DFT results

Sc- and Ta-codoped o-HfO₂ (Pca2₁), Sc at 3.12% and Ta at 3.12% of the cation sublattice, σ = 0, single SQS configuration, Hf₃₀ScTaO₆₄ | HSE06 (remark: not checked against measurements) | calculated band gap E_g (counting any defect levels): 5.4 eV